Computed values

RPBE gives the (110) surface of tetragonal HfCu in P4/nmm, No. 129 (remark: on (110), next to Hf) a DFT-RPBE energy of side-by-side O2 dissociation products of -9.38 eV.